Simulation summary

Q: What does PBEsol give for a P-on-Te substitution (P_Te) (next to 2 Mn and 2 Zn) in MnNiZn₂Te₄ [Pmm2, #25] (25% P doping, +2% biaxial strain in the (001) plane ({001} in the parent tetragonal cell)) (remark: doubtful: the moment doesn't fit the electron count, so bands are partly filled on this k-mesh)?
A: The net spin magnetisation per cell is 3.199 Bohr magnetons and the max. atomic spin moment m_s is 3.310 Bohr magnetons.

Task: estimate the PBEsol+D3(BJ) result for In substituting for Mg in BaMg2Bi2 [P-3m1] (under +1.5% of biaxial strain in the (0001) plane, 16.7% In) (remark: doubtful).
Answer: net spin magnetisation per cell 0.160 Bohr magnetons and max. atomic spin moment m_s 0.024 Bohr magnetons

Q: What does PBEsol give for neutral H in an interstitial position (Hᵢ) in HfZrSi₂O₈ [I4̄m2, #119] (36-atom simulation cell) (remark: doubtful: the moment doesn't fit the electron count, so bands are partly filled on this k-mesh)?
A: The net spin magnetisation per cell is 0.830 Bohr magnetons and the max. atomic spin moment m_s is 0.425 Bohr magnetons.

Q: What does PBEsol give for a neutral Cl vacancy defect (Vac_Cl) in fluorite-type SrCl₂ (24-atom simulation cell)?
A: The net spin magnetisation per cell is 1 Bohr magnetons and the max. atomic spin moment m_s is 0.027 Bohr magnetons.

Task: estimate the r²SCAN+rVV10 result for a neutral Ni vacancy defect (Vac_Ni) in ilmenite-type MnNiO₃ [R3̄, #148] (40-atom simulation cell).
Answer: net spin magnetisation per cell 7.999 Bohr magnetons and max. atomic spin moment m_s 2.703 Bohr magnetons

Q: What does r²SCAN give for a neutral Mg vacancy defect (Vac_Mg) (next to 3 S and 1 Se) in Mg₄S₂SeTe [P3m1, #156] (32-atom simulation cell) (remark: doubtful: the moment doesn't fit the electron count, so bands are partly filled on this k-mesh)?
A: The net spin magnetisation per cell is 1.175 Bohr magnetons and the max. atomic spin moment m_s is 0.200 Bohr magnetons.

Task: estimate the PBEsol+D3 result for a neutral Sb-on-Al antisite (site 2 of 3) in In2Al3AsSb4 [Cm] (30-atom cell) (remark: doubtful).
Answer: net spin magnetisation per cell 0.186 Bohr magnetons and max. atomic spin moment m_s 0.032 Bohr magnetons

Q: What does LDA give for a neutral W vacancy defect (Vac_W) in ordered Mo₀.₅W₀.₅Se₂ [P6̄m2, #187] (24-atom simulation cell) (remark: doubtful: the moment doesn't fit the electron count, so bands are partly filled on this k-mesh)?
A: The net spin magnetisation per cell is 0.633 Bohr magnetons and the max. atomic spin moment m_s is 0.054 Bohr magnetons.

Q: What does PBE+U give for a neutral Zn vacancy in ZnV2O6 [C2] (36-atom cell)?
A: The net spin magnetisation per cell is 2.002 Bohr magnetons and the max. atomic spin moment m_s is 0.151 Bohr magnetons.

Q: What does r²SCAN+D3(BJ)-ATM give for a neutral Al vacancy (site 2 of 2) in ScGaAl2N4 [Pm] (32-atom cell)?
A: The net spin magnetisation per cell is 3 Bohr magnetons and the max. atomic spin moment m_s is 0.585 Bohr magnetons.

Q: What does HSE06 give for a Cr-on-Cd substitution (Cr_Cd) in monteponite (CdO) (Cr doping level: 12.5%) (remark: doubtful: differences from other cells or methods may come from unequal k-meshes, smearings or other settings)?
A: The net spin magnetisation per cell is 3.926 Bohr magnetons.

Q: What does PBEsol give for a neutral Cu-on-Se antisite defect (Cu_Se) in LaCuOSe [P4/nmm, #129] (32-atom simulation cell)?
A: The net spin magnetisation per cell is 1 Bohr magnetons and the max. atomic spin moment m_s is 0.067 Bohr magnetons.

Task: estimate the r²SCAN result for N substituting for O in rutile GeO2 [P42/mnm] (1 in 16).
Answer: net spin magnetisation per cell 1 Bohr magnetons

Task: estimate the PBE result for a neutral Si vacancy in Mg4SiGe [R-3m] (under +1.6% of biaxial strain in the (0001) plane ({111} on the underlying cubic axes), 24-atom cell) (remark: doubtful: the moment doesn't fit the electron count, so bands are partly filled on this k-mesh).
Answer: net spin magnetisation per cell 0.631 Bohr magnetons and max. atomic spin moment m_s 0.016 Bohr magnetons

Q: What does PBE give for a neutral Se vacancy in EuY2Se4 [I-42d] (28-atom cell)?
A: The net spin magnetisation per cell is 28 Bohr magnetons and the max. atomic spin moment m_s is 6.772 Bohr magnetons.

Task: estimate the RPBE result for a Ge-on-Al substitution (Ge_Al) (site 3 of 6) in Mn₄Al₁₁ [P1̄, #2] (substitution level 1/22).
Answer: net spin magnetisation per cell 1.002 Bohr magnetons and max. atomic spin moment m_s 1.063 Bohr magnetons

Task: estimate the PBEsol result for a B-on-Si substitution (B_Si) in willemite-II Si₃N₄ (substitution level 1/12).
Answer: net spin magnetisation per cell 1 Bohr magnetons and max. atomic spin moment m_s 0.064 Bohr magnetons

Task: estimate the r²SCAN+D3(BJ) result for a neutral Ga vacancy (site 1 of 2) in InGa2AlP4 [Cm] (32-atom cell) (remark: doubtful).
Answer: net spin magnetisation per cell 0.268 Bohr magnetons and max. atomic spin moment m_s 0.040 Bohr magnetons

Q: What does PBE+D3 give for a neutral Al vacancy defect (Vac_Al) (4-fold site) in La₃Al₃N₂O₆ [Cm, #8] (28-atom simulation cell)?
A: The net spin magnetisation per cell is 3 Bohr magnetons and the max. atomic spin moment m_s is 1.256 Bohr magnetons.

Task: estimate the r²SCAN result for a neutral Al vacancy defect (Vac_Al) (site 2 of 5) in LiCuAl₁₀O₁₆ [P2/m, #10] (28-atom simulation cell).
Answer: net spin magnetisation per cell 3 Bohr magnetons and max. atomic spin moment m_s 1.012 Bohr magnetons

Task: estimate the WC result for a Sr-on-Lu substitution (Sr_Lu) in fergusonite LuTaO₄ [C2/c, #15] (substitution level 1/4) (remark: doubtful: the moment doesn't fit the electron count, so bands are partly filled on this k-mesh).
Answer: net spin magnetisation per cell 0.891 Bohr magnetons and max. atomic spin moment m_s 0.086 Bohr magnetons

Q: What does MS2 give for a N-on-O substitution (N_O) (site 2 of 2) in ZnSnO₃ [R32, #155] (substitution level 1/24)?
A: The net spin magnetisation per cell is 1 Bohr magnetons and the max. atomic spin moment m_s is 0.266 Bohr magnetons.

Q: What does r²SCAN give for a Sb-on-Pt substitution (Sb_Pt) in Cs₂PtH₆ [Fm3̄m, #225] (substitution level 1/4)?
A: The net spin magnetisation per cell is 1 Bohr magnetons and the max. atomic spin moment m_s is 0.173 Bohr magnetons.

Task: estimate the r²SCAN result for a Mo-on-Sb substitution (Mo_Sb) in BSbO₄ [I4₁/amd, #141] (Mo doping level: 25%).
Answer: net spin magnetisation per cell 1 Bohr magnetons

Q: What does PBEsol give for a neutral Hg vacancy defect (Vac_Hg) in ordered Cd₀.₇₅Hg₀.₂₅Te [Pm, #6] (32-atom simulation cell) (remark: doubtful: the moment doesn't fit the electron count, so bands are partly filled on this k-mesh)?
A: The net spin magnetisation per cell is 0.857 Bohr magnetons and the max. atomic spin moment m_s is 0.087 Bohr magnetons.

Task: estimate the r²SCAN result for a Sn-on-Mg substitution (Sn_Mg) in MgMnO₃ [R3̄, #148] (substitution level 1/8).
Answer: net spin magnetisation per cell 2.001 Bohr magnetons and max. atomic spin moment m_s 3.395 Bohr magnetons

Task: estimate the PBEsol result for As substituting for S (7-fold site) in K6ZnS4 [P63mc] (6.25% As).
Answer: net spin magnetisation per cell 1 Bohr magnetons and max. atomic spin moment m_s 0.258 Bohr magnetons

Task: estimate the r²SCAN result for a neutral Se vacancy defect (Vac_Se) in Sc₂MnSe₄ [Fd3̄m, #227] (28-atom simulation cell) (remark: doubtful: the moment doesn't fit the electron count, so bands are partly filled on this k-mesh).
Answer: net spin magnetisation per cell 18.44 Bohr magnetons and max. atomic spin moment m_s 4.381 Bohr magnetons

Q: What does LDA give for a neutral Cd vacancy defect (Vac_Cd) (site 4 of 4) in Cd₆SSe₅ [R3, #146] (24-atom simulation cell) (remark: doubtful)?
A: The net spin magnetisation per cell is 0.465 Bohr magnetons and the max. atomic spin moment m_s is 0.067 Bohr magnetons.

Task: estimate the r²SCAN result for a neutral Cd vacancy in CdZnO2 [P3m1] (36-atom cell).
Answer: net spin magnetisation per cell 2 Bohr magnetons and max. atomic spin moment m_s 0.328 Bohr magnetons

Task: estimate the PBE result for a neutral Ca vacancy defect (Vac_Ca) in sodalite-type Ca₄Al₆O₁₃ (46-atom simulation cell) (remark: doubtful).
Answer: net spin magnetisation per cell 0.478 Bohr magnetons and max. atomic spin moment m_s 0.359 Bohr magnetons

Task: estimate the PBEsol result for a neutral O vacancy defect (Vac_O) (next to 2 Ti) in BaTiO₃ [Pm, #6] (30-atom simulation cell) (remark: doubtful: the moment doesn't fit the electron count, so bands are partly filled on this k-mesh).
Answer: net spin magnetisation per cell 1.316 Bohr magnetons and max. atomic spin moment m_s 0.185 Bohr magnetons